{"compound": "La3Au2Zn2Ge4", "space_group": "Immm", "method": "DFT-r2SCAN", "formation energy per atom [eV per atom]": -0.79}
{"compound": "K2BaO2", "space_group": "P-3m1, No. 164", "method": "r2SCAN+rVV10", "formation energy per atom [eV per atom]": -1.82}
{"compound": "V4GeC2", "space_group": "R-3m, No. 166", "method": "DFT-r2SCAN", "formation energy per atom [eV per atom]": -0.49}
{"compound": "palladium selenite", "space_group": "Pnma, No. 62", "method": "DFT-r2SCAN", "formation energy per atom [eV per atom]": -0.66}
{"compound": "Ga3Pu(BO3)4", "space_group": "C2, No. 5", "method": "r2SCAN+U", "formation energy per atom [eV per atom]": -2.63}
{"compound": "copper(I) hexafluoroantimonate", "space_group": "P-31c, No. 163", "method": "DFT-r2SCAN", "formation energy per atom [eV per atom]": -2.18}
{"compound": "Ba5Sr4Ca3", "space_group": "P-1, No. 2", "method": "DFT-r2SCAN", "formation energy per atom [eV per atom]": 0.01}
{"compound": "prilocaine", "space_group": "P-1, No. 2", "method": "r2SCAN+rVV10", "formation energy per atom [eV per atom]": -0.17}
{"compound": "Y2Ru2Si2C", "space_group": "C2/m", "method": "DFT-r2SCAN", "formation energy per atom [eV per atom]": -0.85}
{"compound": "Ba3Zn2Bi4", "space_group": "C2/m, No. 12", "method": "r2SCAN+rVV10", "formation energy per atom [eV per atom]": -0.72}
{"compound": "BaTi6O13", "space_group": "P-1", "method": "DFT-r2SCAN", "formation energy per atom [eV per atom]": -3.36}
{"compound": "YAgSnTe3", "space_group": "Cmcm, No. 63", "method": "r2SCAN+rVV10", "formation energy per atom [eV per atom]": -0.76}
{"compound": "Mg6Zn2Al", "space_group": "Immm, No. 71", "method": "DFT-r2SCAN", "formation energy per atom [eV per atom]": -0.03}
{"compound": "La3Cu2Zn7", "space_group": "R-3m, No. 166", "method": "DFT-r2SCAN", "formation energy per atom [eV per atom]": -0.30}
{"compound": "Cs3Ce3SnS8", "space_group": "R-3m", "method": "r2SCAN+rVV10", "formation energy per atom [eV per atom]": -1.78}
{"compound": "Yb2Ge", "space_group": "Pnma, No. 62", "method": "DFT-r2SCAN", "formation energy per atom [eV per atom]": -0.72}
{"compound": "Sc4GaSnN2", "space_group": "P-6m2", "method": "DFT-r2SCAN", "formation energy per atom [eV per atom]": -1.37}
{"compound": "La6Pd2C", "space_group": "P21/c", "method": "DFT-r2SCAN", "formation energy per atom [eV per atom]": -0.44}
{"compound": "Y3NiIn3Si2", "space_group": "P-62m, No. 189", "method": "DFT-r2SCAN", "formation energy per atom [eV per atom]": -0.65}
{"compound": "Mg2Pd3Zn4", "space_group": "C2/m, No. 12", "method": "DFT-r2SCAN", "formation energy per atom [eV per atom]": -0.48}
{"compound": "Rb3Ac2US6", "space_group": "C2/m, No. 12", "method": "r2SCAN+rVV10", "formation energy per atom [eV per atom]": -2.03}
{"compound": "Cs3Sr(AsO4)2", "space_group": "C2/m", "method": "DFT-r2SCAN", "formation energy per atom [eV per atom]": -1.93}
{"compound": "lanthanum bromide", "space_group": "Cmcm, No. 63", "method": "r2SCAN+rVV10", "formation energy per atom [eV per atom]": -2.29, "expt.": "LaBr3 (P63/m): formation enthalpy -218.7 kcal/mol"}
{"compound": "Hf2RuIr", "space_group": "P4/mmm", "method": "DFT-r2SCAN", "formation energy per atom [eV per atom]": -0.90}
{"compound": "Sc4Ni2PdIn", "space_group": "R-3m, No. 166", "method": "DFT-r2SCAN", "formation energy per atom [eV per atom]": -0.54}
{"compound": "LiTeO2Cl", "space_group": "P21/m, No. 11", "method": "r2SCAN+rVV10", "formation energy per atom [eV per atom]": -1.44}
{"compound": "Hg7InS6Cl5", "space_group": "P-1, No. 2", "method": "r2SCAN+rVV10", "formation energy per atom [eV per atom]": -0.62}
{"compound": "Ta3Pd7Au2", "space_group": "I4/mmm, No. 139", "method": "DFT-r2SCAN", "formation energy per atom [eV per atom]": -0.39}
{"compound": "TiPd12Sn3", "space_group": "P4/mmm, No. 123", "method": "DFT-r2SCAN", "formation energy per atom [eV per atom]": -0.54}
{"compound": "Ca2GaSi3", "space_group": "Imm2", "method": "DFT-r2SCAN", "formation energy per atom [eV per atom]": -0.47}
{"compound": "SrMgCu2Zn2", "space_group": "P-3m1", "method": "DFT-r2SCAN", "formation energy per atom [eV per atom]": -0.17}
{"compound": "CsRu(SO4)2", "space_group": "R-3", "method": "DFT-r2SCAN", "formation energy per atom [eV per atom]": -1.50}